DFT results

r²SCAN gives As4HfNi3PdZr2 in Pm, #6 a nearest neighbours (Ni–As) of 2.38 Å, a nearest neighbours (Pd–As) of 2.48 Å, a nearest neighbours (Hf–As) of 2.59 Å and a nearest neighbours (Zr–As) of 2.72 Å.
r²SCAN predicts that CdF8GeLi2 in Cmmm, #65 has a nearest neighbours (Ge–F) of 1.78 Å, a nearest neighbours (Li–F) of 1.95 Å and a nearest neighbours (Cd–F) of 2.09 Å.
r²SCAN gives AuHfZn2 in F-43m, #216 a nearest neighbours (Au–Zn) of 2.79 Å, a nearest neighbours (Hf–Au) of 2.79 Å and a nearest neighbours (Hf–Zn) of 2.79 Å.
r²SCAN predicts that Sm3Ir4Sn13 in Pm-3n has a nearest neighbours (Ir–Sn) of 2.67 Å, a nearest neighbours (Sn–Sn) of 2.96 Å and a nearest neighbours (Sm–Sn) of 3.41 Å.